oxygen vacancy (V_O) close to the interface of indium-terminated InAs(001) with Al2O3, 1.1 Å into the amorphous Al2O3 from interface 2, the lower cation-terminated (001) face of InAs against Al2O3, at a site bonded to 2 Al + 1 In
functional: HSE06
remark: one site in one model; one charge is only metastable; not converged with the cell's size; a lower structure may be missing; this method missed its lab check
transition level above valence band of amorphous Al2O3 (+2/0): 2.70 eV
transition level below conduction band of amorphous Al2O3 (+2/0): 2.74 eV

interstitial O near the interface of amorphous HfO2 on amorphous In2O3, 3.1 Å into the amorphous HfO2 from interface 1, bonded to 3 Hf at charge 0, bonded to 3 Hf at charge -2
functional: TASK
remark: one site in one model; one charge is only metastable; includes a wider rearrangement of the stack; the defect moves or rebonds away from this site; not converged with the cell's size; its depth differs with its charge; the same calculation in HSE06 missed its lab check
transition level above valence band of amorphous In2O3 (-1/-2): -0.01 eV

β-silicon carbide, point defect Cu_Si, 3C phase, S = 3/2 center with net charge 0 e, local symmetry close to Td
functional: r2SCAN on HSE06 geometries
net spin on all the C atoms: 2.16 electrons
net spin on all the Cu atoms: 0.69 electrons
net spin on all the Si atoms: 0.15 electrons

gallium phosphide (GaP), point defect Cu_Ga, charge -2, atom: P with 1 Cu at 2.27 Å and 3 Ga at 2.32 Å, 2.3 Å from the defect
functional: r2SCAN
Bader charge of P (ground state): -0.72 e
change in the Bader charge of P (from the perfect crystal): 0.08 e

hydroxylated monoclinic-phase HfO2 (-111), OH site density 2.3 per nm² terminal plus 2.3 per nm² bridging, reaction O-H* + ZrCl4 → O-ZrCl3* + HCl (first ligand exchange), 1.31 nm² simulation cell
functional: HSE06-D3(BJ)//r2SCAN+rVV10
remark: r2SCAN+rVV10 missed its lab check on barriers; a lower path may exist; other bonds change too
activation barrier (from the adsorbed state): 1.16 eV
overall barrier (largest rise from any state to a later one, desorption included): 1.25 eV

Ti5 cluster on Pt(111), most stable 3D or vertical isomer
functional: r2SCAN+rVV10
shortest Ti-Ti distance within the cluster: 2.56 Å
shortest distance to a surface Pt atom: 2.31 Å
net Bader charge on the cluster: 4.26 e
net Hirshfeld spin moment on the cluster: 3.0 μB
adhesion energy against the free cluster frozen in this shape (positive if bound): 18.89 eV

gas-phase reaction H2O + SiCl(OSiH3)3 → HCl + Si(OH)(OSiH3)3, second reactant: a molecular model of a chloride; surface modeled: silica
functional: transition-state theory with Eckart tunneling on r2SCAN-D4//ωB97X-D3(BJ)
remark: not checked against measurements
log10 of the rate constant in cm³ molecule⁻¹ s⁻¹ (100 °C, high-pressure limit): -24.6
log10 of the rate constant in cm³ molecule⁻¹ s⁻¹ (200 °C, high-pressure limit): -22.4
log10 of the rate constant in cm³ molecule⁻¹ s⁻¹ (300 °C, high-pressure limit): -20.9
log10 of the rate constant in cm³ molecule⁻¹ s⁻¹ (400 °C, high-pressure limit): -19.8

hexagonal lanthanum oxide, Ge_La-O_i pair, charge 0, spin 1/2, about C1 symmetry, nucleus: La with 7 O at 2.36 to 2.72 Å, 2.49 Å from the atom with the most spin
functional: PBEsol on HSE06 geometries
remark: this charge is never the stable one; the isotropic part lacks core polarization
isotropic ¹³⁹La hyperfine coupling a: 58.5 MHz
axial ¹³⁹La hyperfine coupling b (A∥ = a + 2b): 30.2 MHz

cubic ZnS (F-43m) with Br on 6.25% of the S sites (1.6×10²¹ cm⁻³), periodic array of neutral dopants, at the undoped r2SCAN lattice, no spin-orbit coupling
functional: TASK on r2SCAN geometries
remark: not checked against measurements; the mass is rough, as the band is strongly mixed
band velocity relative to the undoped band's (corrected for the array's band folding, at the Fermi surface): 1.18

amorphous Ga-Zn oxide (Ga:Zn = 5:1), Ga atom (bonded to 5 O; 2.77 Å from the defect) at an O vacancy holding two H (charge +2; as one H on metal and a hydroxyl; the missing O was bonded to 3 Ga; nearest metals Ga at 1.8 Å, Ga at 1.8 Å, Ga at 2.5 Å, Ga at 3.3 Å and Ga at 3.4 Å)
functional: r2SCAN
remark: such values missed their lab check; a learned potential made the glass
quadrupole coupling C_Q of ⁷¹Ga: 22.4 MHz
field-gradient asymmetry η: 0.65

wurtzite ZnO co-doped with Na (8.33% of cation sites) and Sc (8.33% of cation sites), unstressed single-domain crystal, disorder represented by a single Zn40Na4Sc4O48 quasirandom cell
functional: LDA
remark: not checked against measurements
elastic constant C11: 198 GPa
elastic constant C12: 127 GPa
elastic constant C13: 111 GPa
elastic constant C33: 178 GPa
elastic constant C44: 36 GPa

intermediate in the aqueous cleavage of the Si-N bond of SiH(OH)2-NHSiH3 (a cluster model of silicon nitride) by HF with H3PO4, 3 further explicit waters, etchant at 1 mol/L, its parts already together, associative path; at this point: adduct
functional: ωB97M-V/SMD//B3LYP-D4
Si-N Wiberg bond order (bond to the leaving group): 0.38
intrinsic atomic orbital charge on the central Si: 1.65 e
intrinsic atomic orbital charge on the leaving N: -0.94 e
Si-F Wiberg bond order (new bond): 0.52

InMe3 adsorbed on GaN(10-10), with one F on each top Ga and one H on each top N, associative (non-dissociative) adsorption at 1.01 nm⁻²
functional: r2SCAN+rVV10
remark: at best metastable, as a reacted form is lower in r2SCAN+rVV10
shortest bond from adsorbate In to surface F: 2.44 Å
largest change in In-C bond length on adsorption: 0.016 Å

pristine MgO (100) facet, surface O atom (bonded to 5 Mg, and to Ti of the adsorbate; 0.2 Å above the adsorbate-free surface's top heavy atom) beside the adsorbed product of the step TiCl4 → TiCl3* + Cl*, 0.71 nm⁻² coverage
functional: HSE06 ΔSCF on r2SCAN+rVV10 geometries
remark: its lab check passed, but had no case like this; the product may have lower forms
core-level O 1s binding energy (from the vacuum level of the adsorbate-free surface, calibrated to one measured line): 534.49 eV
core-level O 1s binding-energy shift (relative to the substrate's own line): 0.80 eV

molybdenum monoboride (MoB) in I41/amd, #141
functional: PBEsol
remark: not checked against measurements
Fermi surface area summed over both spins: 29.7 Å⁻²
mean Fermi velocity: 6.33 ×10⁵ m/s
density of states at the Fermi level: 0.315 states/(eV atom)

layered hexagonal (held flat) ZnO with Li on 16.7% of the cation sites and Ga on 16.7% of the cation sites, stress-free, one quasi-random Zn32Li8Ga8O48 cell
functional: LDA
remark: not checked against measurements
energy relative to the wurtzite phase: 79.7 meV per formula unit